m-HfO2, O self-interstitial, net spin 1 μB at charge -1 and 0 μB at charge -2 by r²SCAN + one-dimensional multiphonon theory with HSE06 coupling (remark: one charge is never the lowest (negative U); from an extrapolated curve; such values missed their lab check badly, and real capture can be far faster) → electron-capture cross section of the -1 charge state at room temperature, direct multiphonon process 1.3e-20 cm²
wurtzite GaN, Ga on the N site, net spin 2 μB at charge +2 and 3 μB at charge +1 by HSE06 + one-dimensional multiphonon theory (remark: the carrier changes its orbital on the way; from an extrapolated curve; such values missed their lab check badly, and real capture can be far faster) → hole trapping cross-section at room temperature, direct multiphonon mechanism, trap charge +1 before capture 9.8e-21 cm², hole trapping cross-section at 150 K, direct multiphonon mechanism, trap charge +1 before capture 1e-21 cm², hole trapping cross-section at 450 K, direct multiphonon mechanism, trap charge +1 before capture 3.6e-20 cm², hole capture coefficient C_p at room temperature by direct multiphonon capture, initial charge state +1 9.8e-14 cm³/s, activation energy of the hole capture cross section near 300 K for charge state +1 0.08 eV